DFT results

bare Ru(0001), band of the antisymmetric W-F stretch of F bonded to Ru and W (the higher in wavenumber of 2 such; one mode per cell) at the reacting site after the step WF6 → WF5* + F*, 1.0 nm² cell / rev-vdW-DF2 (remark: the product may have lower forms) / mean length of the bonds involved in the stretch: 1.996 Å
AlN(10-10) slab with a single H adsorbed on every top-layer N and a single NH2 on every top-layer Al, band of the antisymmetric N-H stretch of hydrogen-bonded NH2 bonded to Al (2 modes per cell) at the reacting site after the step N-H* + N-Hf(NH2)3* → (N)2Hf(NH2)2* + NH3 (earlier: HfCl4 binds at N-H and loses Cl as HCl, then NH3 replaces the grafted group's Cl with NH2, releasing HCl (three times)), 0.9 nm² cell / r²SCAN+rVV10 (remark: the product may have lower forms) / mean length of the bonds involved in the stretch: 1.013 Å / interatomic force constant along the bond axis, from the Cartesian Hessian: 41.4 eV/Å²